Calculated properties

Task: estimate the B3LYP-D4/C-PCM with no outer waters result for aqueous-phase [Hf(C<sub>4</sub>H<sub>6</sub>NO<sub>4</sub>)(OH)<sub>3</sub>(H<sub>2</sub>O)<sub>2</sub>] (distorted octahedral, singlet, ligand bound by 1 carboxyl O, protonated at amine N; ligand, in any protonation state: L-aspartate).
Answer: Hf–O_carboxyl bond distance 2.172 Å, r(Hf-OH) 2.006 Å, d<sub>min</sub>(Hf–OH2) 2.305 Å and longest Hf–O(H2O) bond 2.332 Å